First-principles data

freestanding anatase (I41/amd) TiO2 (101) slab with 6 cation layers, 2×1 cell, bare, doped with 1 Y for Ti and 1 interstitial H per 39 Å² cell, dopants in the second cation layer by LDA on r²SCAN+rVV10 geometries (remark: not checked against measurements) => solution energy (taking up bixbyite Y2O3 and H2O and giving off rutile TiO2) 0.296 eV per Y, change on doping in the vacuum-level step (face near the dopants minus far face) -0.20 eV
unsupported 6-cation-layer HfO2 (111) slab cleaved from the monoclinic P21/c phase, bare, doped with 2 Y for Hf and 1 O vacancy per 49 Å² cell, dopants in the outermost cation layer by LDA on r²SCAN+rVV10 geometries (remark: not checked against measurements) => solution energy (taking up bixbyite Y2O3 and giving off monoclinic HfO2) -0.257 eV per Y, change on doping in the vacuum-level step (face near the dopants minus far face) -0.32 eV